Relaxed structures from a DFT study of Sn on Zn's site in MgZnO2 (Pmc21)

They can include metastable forms and reference structures, such as a clean host or a free molecule. Learned potentials proposed many of the starting structures, and made any amorphous part.

A periodic cell (Mg16O32SnZn15, charge +2), relaxed in r2SCAN with forces of up to 0.16 eV/Å left:
64
Lattice="-6.5291 5.614 5.1527 -6.5291 5.614 -5.1527 -6.5291 -5.614 5.1527" pbc="T T T"
Mg -6.555 4.586 -2.594
O -8.183 3.75 -1.977
O -4.898 3.786 -1.983
O -9.798 6.509 -1.96
Mg -9.766 0.932 -0.082
Zn -11.428 3.822 -0.066
Mg -6.532 0.981 0.012
Mg -3.265 0.982 0.011
Zn -8.179 3.739 0.004
Zn -4.898 3.736 0.007
Mg -13.043 6.577 0.008
Mg -9.812 6.577 0.008
Zn -11.428 9.353 0.006
O -11.427 1.85 0.643
O -8.196 1.852 0.596
O -4.899 1.862 0.606
O -13.043 4.691 0.614
O -9.813 4.691 0.615
O -6.543 4.668 0.606
O -11.428 7.482 0.607
O -13.054 10.334 0.602
Mg -9.77 -1.028 2.56
Mg -6.532 -0.96 2.567
Mg -3.264 -0.96 2.567
Zn -14.796 1.899 2.554
Sn -11.428 1.863 2.648
Zn -8.059 1.899 2.555
Zn -4.899 1.861 2.586
Mg -6.522 4.624 2.574
Mg -13.106 4.732 2.573
Mg -9.749 4.731 2.574
Zn -14.686 7.493 2.574
Zn -11.427 7.508 2.586
O -4.898 -1.897 3.126
O -16.341 6.523 3.112
O -8.142 -1.864 3.175
O -13.064 0.906 3.201
O -9.79 0.906 3.2
O -6.527 0.895 3.193
O -14.673 3.747 3.167
O -8.181 3.747 3.166
O -4.898 3.736 3.178
O -11.428 3.768 3.153
O -13.058 6.562 3.198
O -9.797 6.562 3.198
Mg -6.559 -4.683 5.072
Zn -8.148 -1.875 5.156
Mg -13.111 0.919 5.244
Mg -9.744 0.919 5.244
Zn -14.704 3.749 5.158
Zn -8.152 3.748 5.157
Zn -11.427 3.807 5.26
O -11.427 1.862 5.587
O -8.13 -3.762 5.748
O -14.714 1.87 5.741
O -8.141 1.87 5.741
O -13.072 4.712 5.744
O -9.784 4.712 5.745
O -9.783 -0.946 5.759
O -16.331 4.72 5.755
Zn -11.428 1.854 7.647
Mg -9.804 -0.99 7.727
Zn -14.699 1.879 7.727
O -13.043 0.909 8.266

A periodic cell (Mg16O32SnZn15), relaxed in r2SCAN:
64
Lattice="-6.5291 5.614 5.1527 -6.5291 5.614 -5.1527 -6.5291 -5.614 5.1527" pbc="T T T"
Mg -6.577 4.606 -2.567
O -8.204 3.719 -1.973
O -4.908 3.754 -1.996
O -9.831 6.532 -1.97
Mg -9.766 0.926 -0.094
Zn -11.436 3.808 -0.07
Mg -6.534 0.961 0.011
Mg -3.276 0.962 0.013
Zn -8.185 3.735 0.009
Zn -4.907 3.741 -0.009
Mg -9.81 6.583 -0.008
Zn -11.434 9.369 0.032
O -11.429 1.874 0.285
O -8.182 1.847 0.588
O -4.906 1.862 0.591
O -6.541 4.638 0.637
O -13.062 4.717 0.607
O -9.807 4.714 0.606
O -11.436 7.482 0.599
O -13.076 10.321 0.61
Mg -9.773 -1.001 2.583
Mg -6.549 -0.941 2.572
Mg -3.265 -0.944 2.575
Sn -11.461 1.827 2.55
Zn -14.74 1.865 2.577
Zn -8.143 1.866 2.575
Zn -4.908 1.868 2.574
Mg -6.533 4.609 2.589
Mg -13.089 4.71 2.579
Mg -9.775 4.714 2.577
Zn -14.692 7.479 2.576
Zn -11.433 7.478 2.583
O -4.908 -1.844 3.101
O -16.316 6.492 3.099
O -8.144 -1.882 3.178
O -6.522 0.921 3.18
O -14.689 3.747 3.165
O -8.182 3.745 3.168
O -4.906 3.735 3.197
O -11.429 3.894 3.233
O -13.07 6.558 3.199
O -9.797 6.561 3.202
O -13.261 0.803 3.325
O -9.652 0.827 3.299
Mg -6.571 -4.684 5.063
Mg -6.532 0.97 5.143
Zn -8.153 -1.873 5.16
Zn -14.692 3.743 5.153
Zn -8.175 3.742 5.155
Zn -11.431 3.761 5.225
Mg -13.112 0.913 5.278
Mg -9.77 0.919 5.261
O -8.158 -3.762 5.741
O -11.439 1.847 5.722
O -9.8 -0.968 5.778
O -14.731 1.878 5.763
O -8.147 1.873 5.754
O -16.322 4.706 5.761
O -13.081 4.707 5.763
O -9.785 4.708 5.766
Mg -9.809 -1.005 7.732
Zn -14.707 1.874 7.735
Zn -11.432 1.867 7.742
O -13.082 0.882 8.254

A periodic cell (Mg16O32SnZn15, charge +1, atomic moments summing to 0.7 μB), relaxed in r2SCAN with forces of up to 0.10 eV/Å left:
64
Lattice="-6.5291 5.614 5.1527 -6.5291 5.614 -5.1527 -6.5291 -5.614 5.1527" pbc="T T T"
Mg -6.561 4.592 -2.595
O -8.189 3.743 -1.987
O -4.9 3.77 -2
O -9.808 6.521 -1.975
Mg -9.765 0.932 -0.088
Zn -11.429 3.807 -0.066
Mg -6.532 0.976 0.003
Mg -3.268 0.976 0.002
Zn -8.181 3.743 -0.004
Zn -4.9 3.742 -0.011
Mg -9.81 6.584 -0.009
Zn -11.43 9.362 0.003
O -11.429 1.859 0.53
O -8.188 1.855 0.581
O -4.9 1.865 0.588
O -13.051 4.707 0.598
O -9.809 4.708 0.599
O -6.54 4.665 0.606
O -11.429 7.485 0.593
O -13.063 10.328 0.595
Mg -9.768 -1.022 2.558
Mg -6.535 -0.951 2.563
Mg -3.265 -0.952 2.563
Zn -14.763 1.885 2.554
Sn -11.427 1.855 2.613
Zn -8.095 1.885 2.554
Zn -4.9 1.866 2.57
Mg -6.524 4.624 2.569
Mg -13.102 4.727 2.56
Mg -9.757 4.727 2.562
Zn -14.69 7.49 2.568
Zn -11.429 7.492 2.576
O -4.9 -1.875 3.116
O -16.334 6.515 3.107
O -8.139 -1.872 3.165
O -13.135 0.868 3.226
O -9.721 0.867 3.226
O -6.521 0.908 3.178
O -4.901 3.739 3.172
O -14.681 3.752 3.155
O -11.43 3.832 3.169
O -8.177 3.752 3.155
O -13.064 6.561 3.19
O -9.794 6.562 3.19
Mg -6.564 -4.682 5.067
Zn -8.149 -1.871 5.147
Mg -6.521 0.97 5.144
Zn -14.694 3.749 5.144
Zn -8.165 3.749 5.144
Mg -13.104 0.922 5.237
Mg -9.754 0.922 5.237
Zn -11.429 3.791 5.225
O -11.429 1.859 5.643
O -8.142 -3.759 5.733
O -14.715 1.873 5.736
O -8.144 1.873 5.737
O -16.325 4.714 5.747
O -13.072 4.714 5.746
O -9.786 4.715 5.746
O -9.789 -0.949 5.76
Mg -9.805 -0.991 7.723
Zn -14.697 1.875 7.719
Zn -11.43 1.863 7.674
O -13.054 0.901 8.262

A periodic cell (Mg16O32SnZn15, charge +2), relaxed in r2SCAN with forces of up to 0.26 eV/Å left:
64
Lattice="-6.5291 5.614 5.1527 -6.5291 5.614 -5.1527 -6.5291 -5.614 5.1527" pbc="T T T"
Mg -6.547 4.548 -2.623
Mg -9.784 4.651 -2.566
O -8.175 3.728 -1.983
O -4.889 3.761 -1.985
O -9.805 6.51 -1.964
Mg -13.079 0.915 0.027
Mg -9.76 0.913 0.028
Mg -6.519 0.956 -0.005
Mg -3.264 0.955 -0.006
Zn -8.148 3.731 -0.004
Zn -4.889 3.728 0.005
Zn -11.417 3.78 0.026
Mg -13.038 6.572 -0.001
Mg -9.8 6.57 0.001
Zn -11.417 9.319 -0.011
O -4.891 1.85 0.584
O -8.158 1.851 0.577
O -13.053 4.685 0.581
O -9.782 4.684 0.584
O -6.522 4.671 0.623
O -11.419 7.46 0.608
O -13.051 10.279 0.578
O -11.42 1.836 0.773
Mg -9.761 -1.065 2.531
Zn -14.808 1.889 2.53
Zn -8.035 1.893 2.531
Mg -13.103 4.717 2.535
Mg -9.74 4.717 2.538
Mg -6.528 -0.961 2.589
Zn -4.891 1.858 2.563
Mg -16.321 4.624 2.594
Mg -6.518 4.624 2.593
Zn -14.685 7.479 2.578
Zn -11.422 7.479 2.585
Sn -11.422 1.838 2.844
O -13.123 0.854 3.107
O -9.717 0.856 3.11
O -11.422 3.806 3.092
O -8.134 -1.888 3.171
O -4.891 -1.898 3.167
O -6.506 0.899 3.188
O -14.66 3.731 3.16
O -8.179 3.735 3.161
O -4.89 3.727 3.166
O -16.339 6.52 3.182
O -13.061 6.542 3.182
O -9.782 6.543 3.182
Zn -8.159 -1.882 5.15
O -11.418 1.856 5.075
Zn -14.672 3.724 5.148
Zn -8.165 3.727 5.149
Mg -13.131 0.88 5.154
Mg -9.706 0.88 5.158
Zn -11.42 3.835 5.218
O -8.153 -3.764 5.729
O -14.684 1.848 5.744
O -8.152 1.85 5.746
O -16.313 4.662 5.732
O -9.785 -0.944 5.777
O -13.055 4.691 5.765
O -9.784 4.69 5.764
Zn -14.689 1.864 7.73
Zn -11.422 1.851 7.958
O -13.035 0.906 8.333

A periodic cell (Mg40O80SnZn39, charge +2), relaxed in r2SCAN with forces of up to 0.25 eV/Å left:
160
Lattice="13.0582 0 0 6.5291 5.614 -10.3053 6.5291 11.228 5.1527" pbc="T T T"
Zn 17.829 7.524 -7.751
Mg 6.504 4.575 -7.74
Mg 9.816 4.576 -7.741
Mg 13.067 4.646 -7.743
Mg 16.31 4.647 -7.743
Zn 11.547 7.526 -7.749
Zn 14.688 7.49 -7.729
Mg 13.066 10.292 -7.731
Mg 16.31 10.291 -7.729
Mg 9.844 10.355 -7.724
Mg 19.531 10.355 -7.723
Sn 8.162 7.471 -7.635
O 6.521 6.52 -7.097
O 9.799 6.521 -7.097
O 13.066 6.514 -7.114
O 16.311 6.515 -7.112
O 11.415 9.37 -7.144
O 14.688 9.366 -7.144
O 17.962 9.367 -7.144
O 21.217 9.384 -7.145
O 13.059 12.157 -7.132
O 16.318 12.157 -7.133
O 19.584 12.185 -7.113
O 22.853 12.185 -7.112
Zn 14.694 3.747 -5.167
Mg 13.067 12.202 -5.157
Mg 16.313 12.201 -5.157
Zn 14.685 14.978 -5.176
Zn 17.947 14.985 -5.169
Zn 21.213 14.99 -5.158
Zn 24.477 14.985 -5.168
Zn 4.876 3.727 -5.145
Zn 8.161 3.721 -5.132
Zn 11.45 3.728 -5.145
Mg 13.076 6.562 -5.139
Mg 16.302 6.564 -5.137
Zn 11.454 9.368 -5.141
Zn 14.688 9.368 -5.147
Zn 17.93 9.367 -5.141
Mg 19.576 12.228 -5.14
Mg 22.863 12.226 -5.139
Mg 6.476 6.532 -5.048
Mg 9.844 6.533 -5.047
Zn 8.161 9.424 -5.002
O 8.16 7.476 -4.712
O 11.449 7.485 -4.569
O 14.688 7.488 -4.56
O 17.931 7.485 -4.57
O 9.812 10.331 -4.566
O 13.062 10.329 -4.551
O 16.318 10.326 -4.553
O 19.569 10.333 -4.567
O 11.443 13.114 -4.562
O 14.69 13.115 -4.557
O 17.937 13.114 -4.562
O 21.22 13.108 -4.566
O 19.574 15.939 -4.558
O 22.855 15.94 -4.557
O 6.521 4.667 -4.54
O 9.802 4.667 -4.541
O 13.065 4.693 -4.548
O 16.319 4.695 -4.546
O 13.063 15.947 -4.538
O 16.308 15.948 -4.538
Zn 4.901 1.865 -2.596
Zn 8.165 1.861 -2.572
Zn 11.431 1.865 -2.597
Zn 14.692 1.858 -2.624
Mg 6.522 4.625 -2.566
Mg 9.799 4.625 -2.567
Mg 13.063 4.649 -2.586
Mg 16.318 4.651 -2.584
Zn 8.161 7.471 -2.605
Zn 11.456 7.489 -2.566
Zn 14.687 7.491 -2.571
Zn 17.927 7.489 -2.567
Mg 9.814 10.281 -2.577
Mg 13.069 10.282 -2.575
Mg 16.314 10.282 -2.576
Mg 19.568 10.283 -2.578
Zn 11.432 13.091 -2.573
Zn 14.697 13.096 -2.569
Zn 17.962 13.091 -2.573
Zn 21.227 13.1 -2.576
O 8.162 9.354 -2.065
O 4.881 3.742 -1.98
O 8.161 3.745 -1.982
O 11.441 3.742 -1.981
O 14.69 3.728 -1.977
O 6.53 6.525 -2.034
O 9.792 6.526 -2.035
O 13.065 6.513 -1.969
O 16.314 6.517 -1.969
O 11.437 9.366 -2.002
O 14.691 9.367 -1.986
O 17.947 9.366 -2.002
O 9.798 12.146 -1.988
O 19.594 12.147 -1.988
O 13.065 12.155 -1.972
O 16.326 12.154 -1.972
O 11.404 14.979 -1.978
O 14.689 15.002 -1.975
O 17.974 14.979 -1.978
O 21.218 14.98 -1.994
Mg 3.3 0.933 -0.053
Mg 13.019 0.932 -0.053
Mg 6.534 0.962 -0.011
Mg 9.786 0.963 -0.011
Zn 4.899 3.751 -0.003
Zn 8.163 3.755 0.003
Zn 11.421 3.752 -0.005
Zn 14.687 3.838 -0.039
Mg 6.53 6.569 -0.039
Mg 9.793 6.57 -0.039
Mg 13.057 6.583 -0.001
Mg 16.324 6.585 -0.001
Zn 8.165 9.347 -0.048
Zn 11.435 9.358 -0.007
Zn 14.695 9.359 0.004
Zn 17.953 9.359 -0.007
Mg 9.796 12.177 -0.019
Mg 13.063 12.175 -0.001
Mg 16.326 12.176 0
Mg 19.592 12.178 -0.02
O 8.161 7.471 0.55
O 4.882 1.861 0.601
O 8.16 1.872 0.594
O 11.439 1.861 0.6
O 3.256 4.695 0.624
O 6.521 4.703 0.598
O 9.801 4.705 0.599
O 13.062 4.694 0.625
O 11.417 7.469 0.574
O 14.691 7.471 0.593
O 17.965 7.469 0.575
O 9.786 10.3 0.564
O 13.058 10.304 0.6
O 16.329 10.305 0.6
O 19.6 10.3 0.564
O 11.425 13.076 0.579
O 14.694 13.077 0.593
O 17.964 13.077 0.578
O 21.224 13.089 0.56
O 1.63 1.852 0.677
Zn 8.157 7.489 2.547
Mg 6.537 10.271 2.535
Mg 9.784 10.27 2.535
Zn 4.913 7.508 2.567
Zn 11.408 7.506 2.565
Zn 14.69 7.519 2.58
Mg 13.055 10.281 2.571
Mg 16.325 10.283 2.571
O 8.16 9.37 3.147
O 11.413 9.385 3.152
O 14.69 9.39 3.163
O 17.966 9.386 3.153
O 9.784 12.144 3.16
O 19.601 12.143 3.161
O 13.052 12.153 3.178
O 16.335 12.154 3.178

A periodic cell (Mg40O80SnZn39), relaxed in r2SCAN:
160
Lattice="13.0582 0 0 6.5291 5.614 -10.3053 6.5291 11.228 5.1527" pbc="T T T"
Sn 8.142 7.45 -7.757
Mg 6.491 4.593 -7.726
Mg 9.821 4.601 -7.728
Mg 13.06 4.649 -7.724
Mg 16.315 4.648 -7.722
Zn 11.474 7.486 -7.734
Zn 14.687 7.486 -7.732
Zn 17.899 7.483 -7.732
Mg 9.822 10.33 -7.723
Mg 13.061 10.272 -7.727
Mg 16.321 10.272 -7.725
Mg 19.562 10.326 -7.721
O 13.079 6.523 -7.127
O 16.291 6.523 -7.126
O 11.424 9.369 -7.139
O 14.69 9.369 -7.142
O 17.957 9.367 -7.139
O 21.225 9.509 -7.063
O 13.061 12.14 -7.122
O 16.319 12.14 -7.122
O 19.573 12.178 -7.111
O 22.863 12.181 -7.111
O 6.34 6.417 -7
O 9.946 6.441 -7.022
Zn 4.89 3.736 -5.16
Zn 11.423 3.736 -5.161
Mg 13.059 6.572 -5.159
Mg 16.315 6.572 -5.158
Zn 14.688 14.976 -5.151
Zn 8.154 3.732 -5.137
Zn 14.686 3.743 -5.148
Mg 9.829 6.533 -5.059
Zn 8.158 9.382 -5.067
Zn 11.424 9.356 -5.141
Zn 14.687 9.356 -5.148
Zn 17.949 9.355 -5.141
Mg 13.062 12.183 -5.149
Mg 16.32 12.183 -5.149
Mg 19.585 12.187 -5.139
Mg 22.852 12.186 -5.139
Zn 17.956 14.965 -5.148
Zn 21.217 14.968 -5.139
Zn 24.478 14.966 -5.147
Mg 6.48 6.528 -5.046
O 13.046 4.7 -4.567
O 16.326 4.701 -4.565
O 8.156 7.457 -4.584
O 14.686 7.476 -4.562
O 13.059 10.31 -4.55
O 11.431 13.084 -4.562
O 14.691 13.094 -4.562
O 17.95 13.086 -4.56
O 21.219 13.086 -4.553
O 6.523 4.652 -4.502
O 9.79 4.657 -4.512
O 11.444 7.484 -4.533
O 17.926 7.486 -4.526
O 9.807 10.316 -4.521
O 16.317 10.311 -4.55
O 19.568 10.317 -4.522
O 13.054 15.93 -4.546
O 16.324 15.93 -4.548
O 19.584 15.924 -4.546
O 22.851 15.923 -4.545
Zn 4.916 1.867 -2.602
Zn 8.165 1.858 -2.571
Zn 11.412 1.867 -2.603
Zn 14.693 1.869 -2.557
Mg 13.047 4.665 -2.601
Mg 16.331 4.666 -2.599
Zn 8.157 7.46 -2.575
Zn 14.686 7.478 -2.577
Mg 9.799 10.261 -2.551
Mg 13.062 10.261 -2.579
Mg 16.319 10.262 -2.578
Mg 19.581 10.263 -2.553
Zn 11.415 13.057 -2.572
Zn 14.693 13.084 -2.569
Zn 17.966 13.063 -2.57
Zn 21.222 13.089 -2.559
Mg 6.528 4.628 -2.541
Mg 9.794 4.631 -2.548
Zn 11.438 7.484 -2.55
Zn 17.936 7.483 -2.544
O 4.884 3.74 -1.982
O 8.163 3.735 -1.967
O 11.436 3.741 -1.983
O 14.69 3.78 -2.049
O 6.522 6.516 -1.976
O 9.794 6.518 -1.978
O 13.061 6.524 -1.963
O 16.312 6.524 -1.96
O 8.16 9.34 -2.004
O 11.435 9.363 -1.977
O 14.691 9.358 -1.983
O 17.946 9.364 -1.975
O 9.785 12.125 -1.959
O 13.064 12.13 -1.976
O 16.32 12.131 -1.974
O 19.595 12.129 -1.96
O 11.397 14.931 -1.992
O 17.973 14.94 -1.993
O 14.687 14.975 -1.981
O 21.216 14.971 -1.986
Mg 3.309 0.924 -0.101
Mg 13.021 0.926 -0.098
Zn 14.695 3.793 -0.073
Mg 6.535 0.952 0.001
Mg 9.791 0.951 0.002
Zn 4.887 3.742 0.003
Zn 8.168 3.741 0.015
Zn 11.442 3.741 0.005
Mg 6.527 6.56 0.001
Mg 9.798 6.56 -0.001
Mg 13.063 6.574 0.004
Mg 16.32 6.577 0.006
Zn 8.164 9.337 -0.013
Zn 11.438 9.355 0.008
Zn 14.695 9.358 0.008
Zn 17.95 9.355 0.01
Mg 9.79 12.178 0.015
Mg 13.062 12.173 -0.006
Mg 16.321 12.173 -0.004
Mg 19.594 12.178 0.013
O 1.64 1.86 0.293
O 4.893 1.853 0.583
O 8.163 1.858 0.587
O 11.434 1.852 0.583
O 3.261 4.704 0.613
O 6.526 4.688 0.604
O 9.804 4.69 0.606
O 13.069 4.703 0.613
O 8.163 7.458 0.584
O 11.425 7.469 0.589
O 14.691 7.477 0.601
O 17.959 7.47 0.591
O 9.791 10.29 0.581
O 13.063 10.306 0.612
O 16.324 10.307 0.613
O 19.596 10.291 0.582
O 11.433 13.079 0.571
O 14.692 13.073 0.591
O 17.95 13.08 0.57
O 21.22 13.09 0.592
Mg 6.531 10.246 2.547
Mg 9.792 10.244 2.545
Zn 4.911 7.491 2.584
Zn 8.161 7.473 2.576
Zn 11.411 7.49 2.579
Zn 14.688 7.494 2.593
Mg 13.058 10.27 2.583
Mg 16.323 10.27 2.584
O 9.82 12.117 3.099
O 19.564 12.118 3.102
O 8.162 9.356 3.16
O 11.422 9.367 3.166
O 14.69 9.374 3.176
O 17.959 9.369 3.168
O 13.062 12.141 3.184
O 16.324 12.14 3.184

A periodic cell (Mg40O80SnZn39, charge +1, atomic moments summing to 0.7 μB), relaxed in r2SCAN:
160
Lattice="13.0582 0 0 6.5291 5.614 -10.3053 6.5291 11.228 5.1527" pbc="T T T"
Mg 6.501 4.582 -7.736
Mg 9.82 4.583 -7.737
Mg 13.064 4.649 -7.734
Mg 16.316 4.651 -7.733
Sn 8.162 7.476 -7.684
Zn 11.508 7.506 -7.74
Zn 14.689 7.491 -7.73
Zn 17.874 7.505 -7.737
Mg 9.837 10.347 -7.727
Mg 13.065 10.286 -7.73
Mg 16.314 10.286 -7.73
Mg 19.542 10.347 -7.727
O 6.452 6.48 -7.072
O 9.871 6.481 -7.073
O 13.072 6.522 -7.119
O 16.307 6.523 -7.119
O 11.421 9.371 -7.142
O 14.689 9.37 -7.143
O 17.957 9.371 -7.142
O 21.219 9.453 -7.114
O 13.059 12.151 -7.124
O 16.315 12.152 -7.125
O 19.577 12.185 -7.113
O 22.858 12.185 -7.113
Zn 11.441 3.735 -5.152
Zn 14.692 3.749 -5.166
Mg 13.061 12.194 -5.151
Mg 16.317 12.195 -5.152
Zn 14.686 14.976 -5.169
Zn 17.952 14.977 -5.162
Zn 21.215 14.98 -5.152
Zn 24.477 14.978 -5.161
Zn 4.879 3.732 -5.149
Zn 8.158 3.73 -5.135
Mg 6.485 6.533 -5.059
Mg 9.835 6.533 -5.06
Mg 13.069 6.568 -5.147
Mg 16.31 6.569 -5.146
Zn 8.157 9.397 -5.052
Zn 11.435 9.362 -5.141
Zn 14.687 9.362 -5.148
Zn 17.939 9.364 -5.141
Mg 19.582 12.206 -5.14
Mg 22.855 12.205 -5.14
O 13.061 4.698 -4.553
O 16.319 4.699 -4.551
O 8.16 7.466 -4.63
O 11.444 7.483 -4.556
O 14.689 7.482 -4.562
O 17.935 7.484 -4.556
O 13.059 10.32 -4.551
O 16.316 10.321 -4.552
O 11.432 13.103 -4.561
O 14.689 13.105 -4.559
O 17.946 13.102 -4.561
O 21.219 13.099 -4.559
O 19.579 15.932 -4.552
O 22.852 15.932 -4.551
O 6.521 4.665 -4.53
O 9.798 4.664 -4.531
O 9.803 10.321 -4.549
O 19.572 10.322 -4.548
O 13.06 15.938 -4.542
O 16.315 15.938 -4.544
Zn 4.909 1.868 -2.596
Zn 8.165 1.863 -2.573
Zn 11.425 1.869 -2.596
Zn 14.693 1.866 -2.61
Mg 6.527 4.634 -2.559
Mg 9.796 4.635 -2.56
Mg 13.055 4.658 -2.588
Mg 16.326 4.659 -2.585
Zn 8.158 7.47 -2.59
Zn 11.444 7.489 -2.562
Zn 14.686 7.489 -2.574
Zn 17.934 7.489 -2.562
Mg 9.804 10.27 -2.568
Mg 13.064 10.274 -2.577
Mg 16.317 10.274 -2.577
Mg 19.577 10.271 -2.568
Zn 11.425 13.076 -2.572
Zn 14.695 13.087 -2.569
Zn 17.963 13.078 -2.572
Zn 21.225 13.095 -2.568
O 4.887 3.743 -1.982
O 8.162 3.743 -1.976
O 11.436 3.743 -1.982
O 14.69 3.747 -2.004
O 6.526 6.525 -2.003
O 9.793 6.526 -2.004
O 13.063 6.523 -1.97
O 16.314 6.525 -1.969
O 8.161 9.35 -2.03
O 11.434 9.366 -1.989
O 14.691 9.366 -1.985
O 17.947 9.366 -1.989
O 9.794 12.135 -1.979
O 13.064 12.144 -1.973
O 16.324 12.144 -1.972
O 19.594 12.137 -1.98
O 11.404 14.959 -1.983
O 14.69 14.986 -1.98
O 17.975 14.961 -1.985
O 21.219 14.979 -1.996
Mg 3.304 0.93 -0.07
Mg 13.021 0.929 -0.069
Mg 6.534 0.958 -0.006
Mg 9.791 0.958 -0.005
Zn 8.165 3.745 0.008
Zn 11.428 3.749 -0.001
Zn 4.898 3.75 -0.001
Zn 14.691 3.815 -0.048
Mg 6.527 6.57 -0.017
Mg 9.796 6.571 -0.018
Mg 13.06 6.581 -0.002
Mg 16.322 6.583 -0.001
Zn 8.166 9.349 -0.029
Zn 11.436 9.36 0.001
Zn 14.696 9.361 0.006
Zn 17.954 9.361 0.001
Mg 9.794 12.18 -0.011
Mg 13.062 12.178 -0.002
Mg 16.325 12.18 -0.001
Mg 19.593 12.181 -0.012
O 1.634 1.858 0.542
O 4.887 1.86 0.592
O 8.162 1.862 0.591
O 11.438 1.86 0.593
O 3.261 4.7 0.615
O 6.527 4.698 0.6
O 9.8 4.699 0.6
O 13.064 4.7 0.616
O 8.162 7.47 0.568
O 11.424 7.474 0.582
O 14.691 7.476 0.596
O 17.959 7.474 0.583
O 9.79 10.303 0.575
O 13.062 10.309 0.605
O 16.327 10.31 0.605
O 19.598 10.304 0.575
O 11.426 13.079 0.578
O 14.693 13.079 0.591
O 17.961 13.082 0.577
O 21.223 13.093 0.567
Mg 6.535 10.263 2.543
Mg 9.788 10.263 2.543
Zn 4.911 7.503 2.576
Zn 8.156 7.484 2.562
Zn 11.406 7.5 2.573
Zn 14.688 7.509 2.586
Mg 13.056 10.278 2.575
Mg 16.325 10.279 2.575
O 9.794 12.139 3.138
O 19.592 12.138 3.14
O 8.161 9.367 3.153
O 11.417 9.38 3.158
O 14.69 9.386 3.168
O 17.963 9.382 3.16
O 13.058 12.149 3.181
O 16.33 12.15 3.181

A periodic cell (Mg16O32SnZn15, charge +2), relaxed in HSE06:
64
Lattice="-6.5291 5.614 5.1527 -6.5291 5.614 -5.1527 -6.5291 -5.614 5.1527" pbc="T T T"
Mg -6.552 4.586 -2.594
O -8.179 3.75 -1.979
O -4.899 3.779 -1.984
O -9.798 6.517 -1.962
Mg -9.759 0.925 -0.069
Zn -11.427 3.827 -0.065
Mg -6.53 0.974 0.008
Mg -3.267 0.974 0.008
Zn -8.173 3.739 0.001
Zn -4.899 3.735 0.005
Mg -13.046 6.576 0.01
Mg -9.809 6.576 0.009
Zn -11.427 9.349 0.002
O -8.19 1.855 0.597
O -4.899 1.862 0.604
O -13.046 4.686 0.609
O -9.81 4.686 0.609
O -6.541 4.671 0.606
O -11.427 7.481 0.605
O -13.056 10.324 0.602
O -11.427 1.849 0.66
Mg -9.774 -1.028 2.559
Mg -6.535 -0.956 2.569
Mg -3.261 -0.956 2.57
Zn -14.799 1.904 2.551
Sn -11.428 1.863 2.64
Zn -8.056 1.904 2.551
Zn -4.899 1.864 2.582
Mg -6.521 4.636 2.576
Mg -13.11 4.728 2.568
Mg -9.745 4.729 2.568
Zn -14.685 7.494 2.574
Zn -11.427 7.501 2.583
O -4.898 -1.891 3.131
O -11.427 3.751 3.147
O -16.341 6.533 3.125
O -8.147 -1.864 3.174
O -13.049 0.916 3.191
O -9.806 0.916 3.191
O -6.528 0.903 3.19
O -14.678 3.746 3.165
O -8.178 3.746 3.165
O -4.899 3.737 3.175
O -13.059 6.558 3.192
O -9.795 6.558 3.192
Mg -6.567 -4.689 5.084
Zn -8.153 -1.875 5.153
Mg -13.104 0.922 5.241
Mg -9.751 0.922 5.242
Zn -14.699 3.744 5.155
Zn -8.156 3.744 5.155
Zn -11.428 3.802 5.266
O -11.427 1.865 5.604
O -8.137 -3.759 5.75
O -14.708 1.868 5.742
O -8.147 1.868 5.742
O -13.069 4.705 5.745
O -9.787 4.705 5.745
O -9.785 -0.943 5.758
O -16.328 4.71 5.755
Mg -9.806 -0.979 7.729
Zn -14.698 1.88 7.727
Zn -11.428 1.86 7.662
O -13.043 0.919 8.278

A periodic cell (Mg16O32SnZn15, charge +1, net moment 1 μB), relaxed in HSE06:
64
Lattice="-6.5291 5.614 5.1527 -6.5291 5.614 -5.1527 -6.5291 -5.614 5.1527" pbc="T T T"
Mg -6.555 4.601 -2.595
O -8.183 3.744 -1.987
O -4.9 3.763 -2
O -9.809 6.529 -1.98
Mg -9.763 0.931 -0.075
Zn -11.429 3.807 -0.061
Mg -6.53 0.969 -0.003
Mg -3.271 0.969 -0.003
Zn -8.176 3.741 -0.005
Zn -4.9 3.74 -0.012
Mg -9.805 6.584 -0.011
Zn -11.429 9.357 0.003
O -11.429 1.861 0.527
O -8.18 1.856 0.582
O -4.9 1.864 0.587
O -13.054 4.705 0.592
O -9.804 4.706 0.593
O -6.538 4.668 0.605
O -11.429 7.481 0.593
O -13.065 10.318 0.59
Mg -9.774 -1.014 2.557
Mg -6.539 -0.948 2.565
Mg -3.262 -0.948 2.566
Zn -14.759 1.887 2.555
Sn -11.429 1.856 2.599
Zn -8.099 1.887 2.554
Zn -4.9 1.871 2.567
Mg -6.523 4.631 2.569
Mg -13.1 4.716 2.559
Mg -9.759 4.716 2.559
Zn -14.69 7.493 2.569
Zn -11.429 7.488 2.574
O -4.9 -1.867 3.123
O -16.331 6.521 3.116
O -8.145 -1.87 3.166
O -13.128 0.878 3.218
O -9.729 0.877 3.219
O -6.521 0.915 3.173
O -4.9 3.742 3.174
O -14.686 3.752 3.156
O -11.43 3.82 3.172
O -8.172 3.752 3.156
O -13.066 6.556 3.182
O -9.792 6.556 3.181
Mg -6.566 -4.683 5.078
Zn -8.154 -1.873 5.147
Mg -6.524 0.971 5.142
Zn -14.69 3.742 5.143
Zn -8.169 3.743 5.143
Mg -13.098 0.926 5.228
Mg -9.761 0.926 5.23
Zn -11.429 3.785 5.224
O -8.15 -3.758 5.735
O -14.71 1.871 5.742
O -11.429 1.862 5.669
O -8.148 1.871 5.742
O -16.322 4.705 5.743
O -13.07 4.708 5.747
O -9.788 4.708 5.747
O -9.792 -0.947 5.758
Mg -9.806 -0.983 7.722
Zn -14.697 1.879 7.721
Zn -11.429 1.87 7.691
O -13.056 0.907 8.27
